DFT results

Task: estimate the LDA result for SrZnGa3 [Fmm2].
Answer: DOS within ~0.4 eV of EF 0.328 states/eV per atom